Simulation summary

Task: estimate the DFT-PBEsol result for Ca3TaO4 (Pm-3m) (on the lattice of Ca3VO4) (remark: doubtful: differences from other cells or methods may come from unequal k-meshes, smearings or other settings).
Answer: shear modulus (Hill average) 85.84 GPa, Young's modulus (Hill average) 215.2 GPa, elastic constant C11 298.6 GPa, elastic constant C12 69.20 GPa and elastic constant C44 70.61 GPa